{"compound": "2H-aluminium nitride", "system": "complex of silicon replacing aluminum and calcium replacing aluminum, most favourable atomic arrangement for each defect charge", "method": "DD-r2SCAN", "remark": "the spin is unsure; the pair may not be bound; not checked against measurements", "lowest principal value of the elastic dipole (positive if it expands the crystal) (charge +2, Fermi level at the valence band top) [eV]": 5.1, "middle principal value of the elastic dipole (positive if it expands the crystal) (charge +2, Fermi level at the valence band top) [eV]": 8.8, "highest principal value of the elastic dipole (positive if it expands the crystal) (charge +2, Fermi level at the valence band top) [eV]": 21.8}
{"compound": "wurtzite GaN", "space_group": "P63mc", "system": "S on N's site next to interstitial H, in its lowest form at each charge", "method": "r²SCAN", "remark": "not checked against measurements", "lowest principal value of the elastic dipole (positive if it expands the crystal) (charge 0) [eV]": 18.9, "middle principal value of the elastic dipole (positive if it expands the crystal) (charge 0) [eV]": 19.3, "highest principal value of the elastic dipole (positive if it expands the crystal) (charge 0) [eV]": 21.8}
{"compound": "4H-carborundum", "system": "complex of hydrogen at an interstitial site and nitrogen replacing carbon, most favourable atomic arrangement for each defect charge", "method": "HSE", "remark": "not checked against measurements", "lowest principal value of the elastic dipole (positive if it expands the crystal) (charge 0) [eV]": -3.0, "middle principal value of the elastic dipole (positive if it expands the crystal) (charge 0) [eV]": 0.1, "highest principal value of the elastic dipole (positive if it expands the crystal) (charge 0) [eV]": 1.9}
{"compound": "C (carbon)", "space_group": "Fd-3m", "system": "substitutional molybdenum, most favourable atomic arrangement for each defect charge", "method": "DD-r2SCAN", "lowest principal value of the elastic dipole (positive if it expands the crystal) (charge +1, Fermi level at the valence band top) [eV]": 36.8, "middle principal value of the elastic dipole (positive if it expands the crystal) (charge +1, Fermi level at the valence band top) [eV]": 36.8, "highest principal value of the elastic dipole (positive if it expands the crystal) (charge +1, Fermi level at the valence band top) [eV]": 50.8}
{"compound": "monoclinic zirconium oxide", "space_group": "P21/c", "system": "complex of strontium replacing zirconium and niobium replacing zirconium, most favourable atomic arrangement for each defect charge", "method": "HSE", "remark": "the pair may not be bound; the supercell may bias an open shell's anisotropy; not checked against measurements", "lowest principal value of the elastic dipole (positive if it expands the crystal) (charge -3, Fermi level at the valence band top) [eV]": 9.9, "middle principal value of the elastic dipole (positive if it expands the crystal) (charge -3, Fermi level at the valence band top) [eV]": 18.7, "highest principal value of the elastic dipole (positive if it expands the crystal) (charge -3, Fermi level at the valence band top) [eV]": 28.8}
{"compound": "cubic yttrium(III) oxide", "space_group": "Ia-3", "system": "arsenic at an interstitial site, minimum-energy geometry along the jump path", "method": "r²SCAN", "remark": "not checked against measurements", "lowest principal value of the elastic dipole (positive if it expands the crystal) (charge +3, Fermi level at the valence band top) [eV]": 8.4, "middle principal value of the elastic dipole (positive if it expands the crystal) (charge +3, Fermi level at the valence band top) [eV]": 8.4, "highest principal value of the elastic dipole (positive if it expands the crystal) (charge +3, Fermi level at the valence band top) [eV]": 17.4}
{"compound": "alpha-quartz germanium oxide", "space_group": "P3121", "system": "aluminum at an interstitial site, minimum-energy geometry along the jump path", "method": "r²SCAN", "remark": "a rival form or path lies close; not checked against measurements", "lowest principal value of the elastic dipole (positive if it expands the crystal) (charge +3, Fermi level at the valence band top) [eV]": -1.6, "middle principal value of the elastic dipole (positive if it expands the crystal) (charge +3, Fermi level at the valence band top) [eV]": -0.3, "highest principal value of the elastic dipole (positive if it expands the crystal) (charge +3, Fermi level at the valence band top) [eV]": 3.0}
{"compound": "α-quartz silicon dioxide", "space_group": "P3221", "system": "complex of magnesium replacing silicon and aluminum replacing silicon, most favourable atomic arrangement for each defect charge", "method": "DD-r2SCAN", "remark": "depends on the cell's size; not checked against measurements", "lowest principal value of the elastic dipole (positive if it expands the crystal) (charge -1, Fermi level at the valence band top) [eV]": -10.9, "middle principal value of the elastic dipole (positive if it expands the crystal) (charge -1, Fermi level at the valence band top) [eV]": 11.7, "highest principal value of the elastic dipole (positive if it expands the crystal) (charge -1, Fermi level at the valence band top) [eV]": 17.5}
{"compound": "α-calcium difluoride", "system": "complex of the calcium vacancy and scandium replacing calcium, minimum-energy geometry along the jump path", "method": "HSE", "remark": "not checked against measurements", "lowest principal value of the elastic dipole (positive if it expands the crystal) (charge -1, Fermi level at the valence band top) [eV]": -0.3, "middle principal value of the elastic dipole (positive if it expands the crystal) (charge -1, Fermi level at the valence band top) [eV]": 1.8, "highest principal value of the elastic dipole (positive if it expands the crystal) (charge -1, Fermi level at the valence band top) [eV]": 2.2}
{"compound": "zincblende gallium(III) arsenide", "system": "complex of a gallium-on-arsenic antisite and carbon replacing arsenic, most favourable atomic arrangement for each defect charge", "method": "DD-r2SCAN", "remark": "the spin is unsure", "lowest principal value of the elastic dipole (positive if it expands the crystal) (charge +1, Fermi level at the valence band top) [eV]": -11.8, "middle principal value of the elastic dipole (positive if it expands the crystal) (charge +1, Fermi level at the valence band top) [eV]": -10.8, "highest principal value of the elastic dipole (positive if it expands the crystal) (charge +1, Fermi level at the valence band top) [eV]": -1.5}
{"compound": "monoclinic hafnium dioxide", "space_group": "P21/c", "system": "complex of tin replacing hafnium and nitrogen replacing oxygen, most favourable atomic arrangement for each defect charge", "method": "HSE", "remark": "not checked against measurements", "lowest principal value of the elastic dipole (positive if it expands the crystal) (charge -1, Fermi level at the valence band top) [eV]": -1.0, "middle principal value of the elastic dipole (positive if it expands the crystal) (charge -1, Fermi level at the valence band top) [eV]": 3.6, "highest principal value of the elastic dipole (positive if it expands the crystal) (charge -1, Fermi level at the valence band top) [eV]": 8.8}
{"compound": "bixbyite indium sesquioxide", "system": "complex of interstitial oxygen and zirconium replacing indium, most favourable atomic arrangement for each defect charge", "method": "HSE", "remark": "the pair may not be bound; the supercell may bias an open shell's anisotropy; not checked against measurements", "lowest principal value of the elastic dipole (positive if it expands the crystal) (charge +2, Fermi level at the valence band top) [eV]": 8.7, "middle principal value of the elastic dipole (positive if it expands the crystal) (charge +2, Fermi level at the valence band top) [eV]": 9.7, "highest principal value of the elastic dipole (positive if it expands the crystal) (charge +2, Fermi level at the valence band top) [eV]": 14.7}
{"compound": "zincblende zinc(II) sulfide", "system": "complex of the sulfur vacancy and silver replacing zinc, most favourable atomic arrangement for each defect charge", "method": "HSE", "remark": "not checked against measurements", "lowest principal value of the elastic dipole (positive if it expands the crystal) (charge -1, Fermi level at the valence band top) [eV]": -12.5, "middle principal value of the elastic dipole (positive if it expands the crystal) (charge -1, Fermi level at the valence band top) [eV]": -10.1, "highest principal value of the elastic dipole (positive if it expands the crystal) (charge -1, Fermi level at the valence band top) [eV]": -10.1}
{"compound": "elemental silicon-I", "system": "complex of substitutional sulfur and substitutional indium, most favourable atomic arrangement for each defect charge", "method": "r²SCAN", "lowest principal value of the elastic dipole (positive if it expands the crystal) (charge +1, Fermi level at the valence band top) [eV]": 5.9, "middle principal value of the elastic dipole (positive if it expands the crystal) (charge +1, Fermi level at the valence band top) [eV]": 6.8, "highest principal value of the elastic dipole (positive if it expands the crystal) (charge +1, Fermi level at the valence band top) [eV]": 6.8}
{"compound": "HfSiO4 (hafnium orthosilicate)", "space_group": "I41/amd", "system": "complex of the oxygen vacancy and chlorine replacing oxygen, minimum-energy geometry along the jump path", "method": "GGA-PBEsol", "remark": "not checked against measurements", "lowest principal value of the elastic dipole (positive if it expands the crystal) (charge +1, Fermi level at the valence band top) [eV]": -3.1, "middle principal value of the elastic dipole (positive if it expands the crystal) (charge +1, Fermi level at the valence band top) [eV]": 4.0, "highest principal value of the elastic dipole (positive if it expands the crystal) (charge +1, Fermi level at the valence band top) [eV]": 20.3}
{"compound": "θ-Al2O3", "space_group": "C2/m", "system": "Ga on Al's site next to N on O's site, in its lowest form at each charge", "method": "DD-r2SCAN", "remark": "the supercell may bias an open shell's anisotropy; not checked against measurements", "lowest principal value of the elastic dipole (positive if it expands the crystal) (charge 0) [eV]": 4.1, "middle principal value of the elastic dipole (positive if it expands the crystal) (charge 0) [eV]": 7.2, "highest principal value of the elastic dipole (positive if it expands the crystal) (charge 0) [eV]": 7.4}
{"compound": "rhombohedral lanthanum aluminum oxide", "space_group": "R-3c", "system": "complex of the lanthanum vacancy and fluorine replacing oxygen, most favourable atomic arrangement for each defect charge", "method": "HSEsol", "remark": "rough, as the host's stress is far from linear; the supercell may bias an open shell's anisotropy; not checked against measurements", "lowest principal value of the elastic dipole (positive if it expands the crystal) (charge 0) [eV]": -0.7, "middle principal value of the elastic dipole (positive if it expands the crystal) (charge 0) [eV]": -0.2, "highest principal value of the elastic dipole (positive if it expands the crystal) (charge 0) [eV]": 0.8}
{"compound": "periclase (magnesia)", "system": "complex of hydrogen at an interstitial site and gallium replacing magnesium, most favourable atomic arrangement for each defect charge", "method": "DD-r2SCAN", "remark": "the pair may not be bound; not checked against measurements", "lowest principal value of the elastic dipole (positive if it expands the crystal) (charge +2, Fermi level at the valence band top) [eV]": 1.8, "middle principal value of the elastic dipole (positive if it expands the crystal) (charge +2, Fermi level at the valence band top) [eV]": 7.8, "highest principal value of the elastic dipole (positive if it expands the crystal) (charge +2, Fermi level at the valence band top) [eV]": 7.8}
{"compound": "hexagonal lanthanum(III) oxide", "system": "complex of hafnium replacing lanthanum and hafnium replacing lanthanum, most favourable atomic arrangement for each defect charge", "method": "HSE", "remark": "depends on the cell's size; not checked against measurements", "lowest principal value of the elastic dipole (positive if it expands the crystal) (charge +2, Fermi level at the valence band top) [eV]": -12.7, "middle principal value of the elastic dipole (positive if it expands the crystal) (charge +2, Fermi level at the valence band top) [eV]": -11.1, "highest principal value of the elastic dipole (positive if it expands the crystal) (charge +2, Fermi level at the valence band top) [eV]": 2.8}
{"compound": "α-germanium", "system": "substitutional rhenium, most favourable atomic arrangement for each defect charge", "method": "r²SCAN", "lowest principal value of the elastic dipole (positive if it expands the crystal) (charge 0) [eV]": -0.1, "middle principal value of the elastic dipole (positive if it expands the crystal) (charge 0) [eV]": -0.1, "highest principal value of the elastic dipole (positive if it expands the crystal) (charge 0) [eV]": 0.8}
{"compound": "β-gallia", "space_group": "C2/m", "system": "complex of lithium replacing gallium and calcium replacing gallium, most favourable atomic arrangement for each defect charge", "method": "r²SCAN", "remark": "the supercell may bias an open shell's anisotropy; not checked against measurements", "lowest principal value of the elastic dipole (positive if it expands the crystal) (charge 0) [eV]": 6.7, "middle principal value of the elastic dipole (positive if it expands the crystal) (charge 0) [eV]": 16.6, "highest principal value of the elastic dipole (positive if it expands the crystal) (charge 0) [eV]": 19.6}
{"compound": "CuAu-type In0.5Ga0.5As", "system": "complex of hydrogen at an interstitial site and beryllium replacing gallium, atomically ordered alloy, global-minimum geometry for each charge state q", "method": "HSE", "remark": "not checked against measurements", "lowest principal value of the elastic dipole (positive if it expands the crystal) (charge 0) [eV]": -2.2, "middle principal value of the elastic dipole (positive if it expands the crystal) (charge 0) [eV]": -1.5, "highest principal value of the elastic dipole (positive if it expands the crystal) (charge 0) [eV]": 3.0}
{"compound": "ordered Hf0.5Zr0.5O2", "space_group": "Pc", "system": "complex of lanthanum replacing hafnium and fluorine replacing oxygen, atomically ordered alloy, global-minimum geometry for each charge state q", "method": "r²SCAN", "remark": "the supercell may bias an open shell's anisotropy; not checked against measurements", "lowest principal value of the elastic dipole (positive if it expands the crystal) (charge -1, Fermi level at the valence band top) [eV]": 15.8, "middle principal value of the elastic dipole (positive if it expands the crystal) (charge -1, Fermi level at the valence band top) [eV]": 23.9, "highest principal value of the elastic dipole (positive if it expands the crystal) (charge -1, Fermi level at the valence band top) [eV]": 27.8}
{"compound": "Si2N2O", "space_group": "Cmc21", "system": "Al on Si's site next to interstitial H, in its lowest form at each charge", "method": "HSEsol", "remark": "the pair may not be bound; not checked against measurements", "lowest principal value of the elastic dipole (positive if it expands the crystal) (charge -2, Fermi level at the valence band top) [eV]": 3.2, "middle principal value of the elastic dipole (positive if it expands the crystal) (charge -2, Fermi level at the valence band top) [eV]": 14.6, "highest principal value of the elastic dipole (positive if it expands the crystal) (charge -2, Fermi level at the valence band top) [eV]": 16.6}
{"compound": "cubic scandium(III) oxide", "system": "silver at an interstitial site, minimum-energy geometry along the jump path", "method": "HSE", "remark": "a rival form or path lies close; not checked against measurements", "lowest principal value of the elastic dipole (positive if it expands the crystal) (charge +1, Fermi level at the valence band top) [eV]": 14.0, "middle principal value of the elastic dipole (positive if it expands the crystal) (charge +1, Fermi level at the valence band top) [eV]": 17.6, "highest principal value of the elastic dipole (positive if it expands the crystal) (charge +1, Fermi level at the valence band top) [eV]": 17.6}
{"compound": "rutile stannic oxide", "system": "nickel replacing tin, most favourable atomic arrangement for each defect charge", "method": "HSE", "remark": "the spin is unsure; the supercell may bias an open shell's anisotropy; not checked against measurements", "lowest principal value of the elastic dipole (positive if it expands the crystal) (charge -1, Fermi level at the valence band top) [eV]": -7.2, "middle principal value of the elastic dipole (positive if it expands the crystal) (charge -1, Fermi level at the valence band top) [eV]": -5.8, "highest principal value of the elastic dipole (positive if it expands the crystal) (charge -1, Fermi level at the valence band top) [eV]": -5.0}